| Crystal | Case | Functional | Remark | Activation energy [eV] | Backward barrier from the adsorbed product state [eV] |
|---|---|---|---|---|---|
| Si(111) with one H bonded to every outermost Si atom | etch step (*Si)GeHF2 → *SiH + GeF2(g) (GeF2 leaving), 1.15 nm² surface cell | rev-vdW-DF2//r²SCAN+rVV10 | r2SCAN+rVV10 missed its lab check on barriers | 1.70 | 1.54 |